First-principles data

Within r²SCAN, a (011)-oriented V₂As₂₄O₄₁ surface in P222 is found to have an E_surf of 0.0 J m⁻².
Within r2SCAN+rVV10, a (111)-oriented Ga₆SnTe₁₀ surface in C2 is found to have an E_surf of 0.3 J m⁻².
a (21-30)-oriented Sm₃TiSb₅ surface in P6₃/mcm was studied in r²SCAN, where its E_surf equals 0.7 J m⁻².
The (01-15) face of indium fluoride (InF₃) in R-3c was studied in r2SCAN+rVV10 (remark: perhaps lowered by a distortion), where its E_surf equals 0.7 J m⁻².
Within r2SCAN+rVV10, the (001) surface of In5Bi2Te in I4/mcm is found to have an E_surf of 0.5 J m⁻².
a (101)-oriented ZnIn₂SnSb₄ surface in I-42m was studied in r2SCAN+rVV10, where its E_surf equals 0.7 J m⁻².
Within r²SCAN, a (10-11)-oriented YbMg₂Bi₂ surface in P-3m1 is found to have an E_surf of 0.4 J m⁻².
The (111) surface of monoclinic BaBiO3 in C2/m was studied in r2SCAN+rVV10, where its E_surf equals 0.8 J m⁻².
Within r²SCAN, a (11-23)-oriented CdGa₄As₄S surface in R3m (remark: may be polar) is found to have an E_surf of 0.8 J m⁻².
a (103)-oriented Ti₄AgIn surface in P4/mmm was studied in r²SCAN, where its E_surf equals 1.7 J m⁻².
The (101) face of iron diboride (FeB₂) in Pnma (NM calculation) was studied in r²SCAN, where its E_surf equals 2.9 J m⁻².
Within r2SCAN+rVV10, a (0001)-oriented Sn₂TeI₂ surface in R-3m is found to have an E_surf of 0.1 J m⁻².
a (100)-oriented cubic sodium tungstate surface was studied in r²SCAN, where its E_surf equals 0.5 J m⁻².
Within r²SCAN, a (110)-oriented MgGaAlTe₄ surface in I-4 is found to have an E_surf of 0.4 J m⁻².
Within r²SCAN, a (103)-oriented ordered CaHg₀.₅Zn₀.₅S₂ surface in I-4 is found to have an E_surf of 0.4 J m⁻².
Within r2SCAN+rVV10, the (010) surface of YMo2SbO9 in C2/c is found to have an E_surf of 0.6 J m⁻².